crystal & space group & case & method & remark & result \\
\hline
fluorite-type PtSn2 & - & - & PBEsol & - & density of electronic states g(E) within roughly 0.2 eV on either side of the Fermi level 0.338 states/eV per atom; average vF 9.036 10⁵ m/s \\
N1 Ti1 W1 & P31m, trigonal & - & PBEsol & - & elastic stiffness constant C33 482.3 GPa; elastic stiffness constant C44 165.7 GPa; Poisson's ratio (Hill) 0.264; longitudinal sound velocity vl (polycrystalline) 6.679 km/s; speed of sound (shear waves, polycrystal) 3.784 km/s; Debye temperature from elastic wave velocities 549.5 K \\
C3 Ge1 Si3 Sn1 & Cm, monoclinic & +0.5% (010) biaxial strain & PBEsol on HSE06 bands with spin–orbit coupling & doubtful & 300 K hole mobility in the direction normal to the strained plane 50.45 cm² V⁻¹ s⁻¹ \\
O3 Sr1 Zn2 & Immm, orthorhombic & - & PBEsol & - & CBM effective mass 0.26 m₀ \\
Ag1 In1 Rh2 & P4/mmm, tetragonal & - & HSE06 & - & bulk elastic modulus 155 GPa \\
Ir6 Pb5 Sn1 & R32, rhombohedral & - & r2SCAN+SOC & - & atomic volume 20.8 Å3/atom \\
Hf1 Ni3 Pt3 Zn3 Zr2 & Imm2, orthorhombic & - & HSE06 & - & heat of formation -0.71 eV/atom \\
Pb5 S4 Te1 & I-4m2, tetragonal & - & PBEsol & - & atomic volume 36.9 Å3/atom \\